Simulation summary

PBE predicts that the point defect Ga_{Al} (next to 8 Al, 1 Nb and 3 Ti) in Al6NbTi (C2/m, No. 12) (substitution level 1/18) (remark: doubtful: it includes the strain energy of another functional's geometry) has a substitution energy of 0.10 eV.
PET-OMat-S (machine-learned potential) predicts that Al2AsSb (R3m, No. 160) has a volume of 26.8 Å³ per atom.